First-principles data

Formula; Space group; Case; Functional; Remark; Result
alpha-quartz silicon(IV) oxide; -; vacant O site paired with a H interstitial, total magnetization (μB): 0 for q = +1, 1 for q = 0; HSE06 + one-dimensional multiphonon theory; "one charge is never the lowest (negative U); one vibration describes it poorly; from an extrapolated curve; such values missed their lab check badly, and real capture can be far faster"; direct MPE electron capture cross section at 150 K (initial charge +1) 1.6e-14 cm²
4H-carborundum; P63mc, no. 186; As replacing Si paired with a vacant Si site, Si h site and Si k site, spin polarization 3 μB at q=0, 2 μB at q=-1, metastable atomic arrangement at q=-1; HSE06 + one-dimensional multiphonon theory; "the same atoms are lower as another defect; the spin is unsure; other routes probably dominate; such values missed their lab check badly, and real capture can be far faster"; "direct nonradiative multiphonon hole capture cross section at T = 150 K, initial charge state -1 3.6e-23 cm²; direct nonradiative multiphonon hole capture cross section at T = 450 K, initial charge state -1 1.3e-22 cm²; hole trapping coefficient at 300 K via direct multiphonon emission, trap charge state -1 prior to capture 4.3e-16 cm³/s; local Arrhenius activation energy of the cross-section for capturing a hole at charge -1, near 300 K 0.04 eV"